Simulation summary

[DFT (PBEsol)] InGa3P2Sb2 (space group Amm2): calculated band gap = 0.00 eV
[HSE06 hybrid DFT] Zr₂GeS₅Te (space group Cm): calculated band gap = 1.45 eV
[DD-PBE0+SOC] La₂OSe₂ (space group Ibam): calculated band gap = 1.49 eV
[HISS] Ni₄Se₃O (space group I4̄2m) (remark: doubtful): calculated band gap = 1.41 eV
[TASK] NaRhTe₂ (space group P3̄m1): calculated band gap = 0.80 eV
[DD-RSH-CAM] ZnCdSi2P3As (space group P1): calculated band gap = 2.04 eV
[HSE06 hybrid DFT] PdAl (space group P213), +2% biaxial strain in the (001) plane: calculated band gap = 0.00 eV
[HSE06 hybrid DFT] Ga₂NP (space group R3m), +3% biaxial strain in the (0001) plane, other dimensions held: calculated band gap = 0.00 eV